Q: What does PET-OMAD-S (machine-learned potential) give for ordered Hg0.5Zn0.5S [#8]?
A: The wavenumber of the lowest-lying optical phonon at the Brillouin zone centre (negative if imaginary) is 22.13 1/cm.

Q: What does PBE give for SnGe3 [P3m1] (+3% shear strain between [1-100] and [0001])?
A: The avg. NN distance r_NN is 2.548 Å, the minimum first-shell distance around Sn is 2.622 Å and the longest Sn–neighbour distance in the first coordination sphere is 2.694 Å.

Q: What does r2SCAN+rVV10 give for aluminum oxide chloride (AlOCl) [#59] (+2% uniaxial deformation along [100], cell otherwise fixed)?
A: The wavenumber of the lowest-lying optical phonon at the Brillouin zone centre (negative if imaginary) is 129.5 1/cm.

Task: estimate the PBE result for CdZn7S8 [P3m1] (remark: without LO-TO splitting).
Answer: highest-frequency Γ mode without LO–TO splitting 330 1/cm